Calculated properties

crystal & case & theory & remark & result \\
\hline
CH$_{3}$N* → CH$_{3}$* + N* on Al/Co-terminated CoAl(110) & - & harmonic transition-state theory on r2SCAN+rVV10//rev-vdW-DF2 & the same calculation in rev-vdW-DF2 missed its lab check on barriers; the energy of spin polarization is rev-vdW-DF2's; the slab's lower magnetic state isn't used & base-10 logarithm of the forward reaction rate constant in s⁻¹ at 200 °C -3.7; base-10 logarithm of the forward reaction rate constant in s⁻¹ at 300 °C -0.7; base-10 logarithm of the forward reaction rate constant in s⁻¹ at 400 °C 1.4; log10 of the reverse rate constant in s⁻¹ at 300 °C, per site at unit coverages -4.2 \\
polar o-Hf$_{0.5}$Zr$_{0.5}$O$_{2}$ with 3.12% of the cations replaced by Ca and 1.56% of the O sites left vacant as compensation & film orientation (001), +2% biaxial strain, Zr$_{16}$Hf$_{15}$CaO$_{63}$ simulation cell, one quasi-random structure & r2SCAN+rVV10 & - & effective coordination number of Ca 6.0; mean interatomic distance from Ca to its bonded neighbors 2.321 Å; effective coordination number of Hf 6.5; mean interatomic distance from Hf to its bonded neighbors 2.139 Å; effective coordination number of Zr 6.5; mean interatomic distance from Zr to its bonded neighbors 2.154 Å \\
C$_{6}$H$_{6}$* on Si-terminated C54-TiSi$_{2}$(111) & - & rev-vdW-DF2 & this method missed its lab check & adsorption energy, with more negative values meaning stronger binding -0.48 eV; formation energy (reference species: CH$_{4}$(g), H$_{2}$(g)) 5.89 eV \\
bare silicon (001) surface with a 2×1 reconstruction & band of the antisymmetric Si-Cl stretch of Cl bonded to Si (one mode per cell) at the reacting site after the step SiH2Cl2(g) → SiHCl2* + H* (at neighbouring atoms of two dimers in one row (bare Ge and bare Ge)), computational cell 2.4 nm² in area & PBEsol & not checked against measurements; the product may have lower forms; rough, from few k-points & IR intensity per cell summed over both in-plane directions 99 km/mol \\
the aqueous cleavage of the Si-H bond of Si(OSiH3)3-H (a cluster model of silicon's native oxide) by water (helped by NH3) & 3 further explicit waters, etchant at 1 mol/L, associative path & ωB97M-V/SMD//B3LYP-D4 & this method missed its lab check & gas-phase electronic energy term in the Gibbs free energy barrier ΔG‡ at 25 °C 6.3 kJ/mol; continuum solvation term of the activation Gibbs energy ΔG‡ at 25 °C 9.1 kJ/mol; zero-point energy contribution to the Gibbs free energy of activation at 25 °C 2.0 kJ/mol; finite-temperature enthalpy correction to the Gibbs free energy barrier (without ZPVE) at 25 °C -4.7 kJ/mol; activation entropy term −TΔS‡ at 25 °C 69.6 kJ/mol \\
reaction Mo(acac)* + O* → Mo* + CH3C(O)2CHC(CH3)O* on Mo(110) & acac: acetylacetonate & RPBE//rev-vdW-DF2 & this method puts whole depositions too far uphill & reaction energy with each species adsorbed separately 1.37 eV \\
the aqueous equilibrium [Cr(H2O)6]³⁺ ⇌ [Cr(OH)(H2O)5]²⁺ + H⁺ & - & PBE0-D3(BJ)/SMD//B3LYP-D4 with 12 explicit outer waters & the same calculation in ωB97M-V/SMD missed its lab check; the method's mean absolute error on like measurements is 2.2 log units & pKa value at 25 °C 1.3 \\
amorphous In-Ga-Zn oxide (In:Ga:Zn = 4:1:1) & O atom (bonded to 3 In and 1 Zn; 2.68 Å from the defect) at interstitial H (charge -1; as a hydroxyl; nearest metals In at 2.3 Å, Zn at 2.4 Å, In at 2.6 Å, In at 2.7 Å and In at 3.4 Å) & LAK on r2SCAN geometries & such values missed their lab check; a learned potential made the glass; it may ionize in a larger cell; metals trap two of the electrons, and in HSE06 such forms are almost never as stable as charge +1; includes a lasting rearrangement of the glass & ¹⁷O quadrupolar coupling constant C_Q 2.42 MHz \\
Si_Se defect in a free-standing 2H-MoSe$_{2}$ monolayer & - & r2SCAN+rVV10 & - & favoured charge state q for E$_{F}$ in the middle of the gap 0.00 e \\
gas-phase reaction Co(EtCp)2 → Co + [CH3][CH2][C]1[CH][CH][CH][CH]1[CH]1[CH][CH][CH][C]1[CH2][CH3] & - & ωB97M(2)//PBE0-D3(BJ) & not checked against measurements; far from the other functionals; a ground state's spin is unsure & enthalpy of reaction at 298 K 549.2 kJ/mol \\
polar o-Hf$_{0.5}$Zr$_{0.5}$O$_{2}$ co-doped with cation-site Y (3.12%) and anion-site H (1.56%) & no applied stress, one SQS realization with cell contents Zr$_{16}$Hf$_{15}$YO$_{63}$H & r2SCAN+rVV10 & - & effective coordination number of O 3.4; mean interatomic distance from O to its bonded neighbors 2.139 Å; effective coordination number of H 3.0; mean interatomic distance from H to its bonded neighbors 2.144 Å \\
α-AlF$_{3}$ & C$_{\mathrm{F}}$ & r2SCAN & - & C–F nearest-neighbour bond length for charge +3 1.27 Å; off-centre displacement of the C atom at charge +3 1.78 Å; C–F nearest-neighbour bond length for charge +2 1.40 Å; off-centre displacement of the C atom at charge +2 1.58 Å; C–F nearest-neighbour bond length for charge +1 1.38 Å; off-centre displacement of the C atom at charge +1 0.56 Å \\